When the transition state of the gas-phase protolysis WHCp2F + HF → WCp2F2 + H2 (singlet reaction channel) is calculated with ωB97X-D3(BJ), the H-H distance (forming bond) is 1.53 Å and the H-H Mayer bond order (forming bond) is 0.00.
When the reactant complex of the gas-phase protolysis MoH2Cp2 + CH3CH(CH3)OH → MoH(CH3CH(CH3)O)Cp2 + H2 (in the singlet electronic state) is calculated with ωB97X-D3(BJ), the H-H distance (bond that the reaction forms) is 1.93 Å and the H-H Mayer bond order (bond that the reaction forms) is 0.04.